Computed values

Crystal	Symmetry	System	Method	Minimum I-Ti distance [angstrom]	Minimum I-N distance [angstrom]	off-center displacement of I from the vacancy at the nearest ideal Ti site [angstrom]	off-centre distance of I from the nearest N vacancy site [angstrom]
Ti2N	P42/mnm	I trapped at a vacancy of Ti, I next to 8 Ti and 2 N, host N displaced off the lattice sites	r2SCAN meta-GGA	2.62	2.63	0.65	1.5